Simulation summary

According to r2SCAN, an O atom (bonded to 2 In and 1 Ga; 2.72 Å from the defect) at an O vacancy holding two H (charge +2; as one H on metal and a hydroxyl; the missing O was bonded to 4 In; nearest metals In at 2.3 Å, In at 2.3 Å, In at 2.3 Å, In at 2.6 Å and Ga at 3.6 Å) in underdense amorphous InGaZnO4 of density 5.53 g/cm³ (remark: such values missed their lab check; a learned potential made the glass) has a ¹⁷O quadrupolar coupling constant C_Q of 5.15 MHz and an EFG tensor asymmetry of 0.18.